- AlB5N6 (#157): r²SCAN (remark: doubtful: it includes the strain energy of another functional's geometry) alloy formation enthalpy from the P63mc parent compounds AlN and BN 143.5 meV per atom
- AlB2N3 (#36): r²SCAN (remark: doubtful: it includes the strain energy of another functional's geometry) alloy formation enthalpy from the P63mc parent compounds AlN and BN 168.4 meV per atom